Computed values

Compound & Case & Theory & Remark & Result \\
\hline
pristine ruthenium (0001) substrate & surface Ru atom (bonded to 9 Ru, and to O of the adsorbate; level with the adsorbate-free surface's top heavy atom) beside reacted MeCHO (split into C2H3O (on Ru) and H (on Ru)), adsorbed at a surface density of 0.99 × 10¹⁴ per cm² & RPBE ΔSCF on r²SCAN+rVV10 geometries & other products may be lower & Ru 3d5/2 binding energy (referenced to the Fermi level, calibrated to one measured line) 279.85 eV; ΔE$_B$(Ru 3d5/2) relative to the substrate line -0.15 eV \\
transition state for Si(CH$_3$)$_3$(OCH$_3$) + Si(OH)(OSiH$_3$)$_3$ → Si(OH)(CH$_3$)$_3$ + Si(OCH$_3$)(OSiH$_3$)$_3$ in the gas phase & singlet path; second reactant: a molecular model of a lone silanol; surface modeled: silica & ωB97X-D3(BJ) & - & Si-O distance (longer forming bond) 1.91 Å; Si-O Mayer bond order (longer forming bond) 0.57 \\
Hf(N(CH$_3$)$_2$)(NH$_3$) adsorbed on Hf/N-terminated HfN(100) & - & RPBE//rev-vdW-DF2 & the same calculation in rev-vdW-DF2 missed its lab check; the program warned about an electronic state & formation energy (reference phases: Hf(s), CH$_4$(g), NH$_3$(g), H$_2$(g)) 2.48 eV \\
blue gold (AuIn$_2$) & relaxed using the r2SCAN functional & r²SCAN + Boltzmann transport with a constant mean free path & this method missed its lab check; the bands' parts of the mean Hall coefficient nearly cancel, so unequal scattering could change even its sign & 295 K ordinary Hall coeff. (low field, − for electrons, + for holes) 0.601 ×10⁻¹⁰ m³/C \\